When a (11-20)-oriented trigonal PtNiAl3 surface in P3m1, No. 156 (thickness t = 8.3 Å) is calculated with DFT (PBE), the WF is 4.72 eV.
We ran DFT (PBE) on a substitutional Zn impurity at the In site in a sheet of ordered In0.5Ga0.5Se (site fraction 1/9) (remark: doubtful) and found that its WF is 5.69 eV.
When a (10-10)-oriented trigonal AuCu3Sn4 surface in P-3m1, No. 164 (thickness t = 3.6 Å) is calculated with DFT (PBE), the WF is 4.37 eV.
When a (1 0 0)-oriented monoclinic Nb2WMo2 surface in C2/m, No. 12 (thickness t = 13.0 Å) is calculated with DFT (PBEsol), the WF is 3.76 eV.
When a (1 1 0)-oriented cubic CoTi surface in Pm-3m, No. 221 (thickness t = 8.3 Å) is calculated with DFT (PBEsol) (remark: doubtful), the WF is 4.16 eV.
When the (11-20) surface of CoZnAsBr in R3m (5.3 Å film) is calculated with DFT-LDA, the WF is 4.83 eV.
When a (100)-oriented slab of NaAlSi (≈8 Å thick, Al → Mg substitution at the outermost Al sites) is calculated with DFT (r2SCAN), the WF is 3.78 eV.
We ran DFT (PBE) on a (11-20)-oriented rhombohedral Bi surface in R-3m, No. 166 (thickness t = 13.7 Å) and found that its WF is 4.05 eV. In experiments on Bi (R-3m), the work function is 4.25 eV (photoelectric).
When an atomically thin sheet of orthorhombic ScNbSe2Te2 in Pmn21, No. 31 (1-layer slab) is calculated with PBE+D3(BJ), the WF is 5.03 eV.
We ran DFT (PBE) on a (11-20)-oriented trigonal Ti2C surface in R-3m, No. 166 (thickness t = 6.1 Å) and found that its WF is 3.10 eV.
When an atomically thin sheet of orthorhombic BaZrTe6 in Amm2, No. 38 (2-layer slab) is calculated with vdW-DF-C09 (remark: doubtful), the WF is 4.58 eV.
When a substitutional Bi impurity at the Se site (next to 6 Ge) in a sheet of ScGe2SbSe5 (20% Bi-doped) is calculated with DFT (PBE) (remark: doubtful), the WF is 4.75 eV.
When a (0 0 1)-oriented B19 TiPt surface in Pmma, No. 51 (thickness t = 4.8 Å) is calculated with DFT (PBE), the WF is 3.75 eV.
We ran DFT (PBEsol) on the (10-10) surface of hcp Ru in P63/mmc (9.3 Å film) and found that its WF is 4.88 eV. Measurements on it find a work function of 4.6 eV (single crystal, (10-10) face, recommended from several methods).
We ran r2SCAN+SOC on a (11-20)-oriented rhombohedral ordered In0.5Ga0.5Te surface in R-3m, No. 166 (thickness t = 6.3 Å) and found that its WF is 4.39 eV.
When a (1 0 0)-oriented ThCr2Si2-type BaNi2As2 surface (thickness t = 8.2 Å) is calculated with WC, the WF is 3.69 eV.